Calculated properties

InRhF6 (R-3) by PET-MAD-S 1.6 (machine-learned potential) → bulk modulus 45 GPa
Mg2Hg3Se5 (I-4m2) by DFT (PBEsol) → bulk modulus 49 GPa